| Formula | System | Method | Result |
|---|---|---|---|
| clean Si(001)-2x1, Ge top layer | reaction P (adatom) + Ge (top layer) → P (top layer) + Ge (adatom) (incorporation of an adatom), 2.36 nm² cell | r2SCAN+rVV10 | bond length averaged over the P adatom's bonds to the host lattice 2.32 Å; average P–host bond length for P in the top layer 2.33 Å |
| C2 adsorbed on Si-terminated CoSi2(111) precovered with 16.1 Si per nm² | 1.12 nm² cell | rev-vdW-DF2 | d_min(C–Si), adsorbate C to surface Si 1.86 Å; C-C bond length of the adsorbed species 1.25 Å |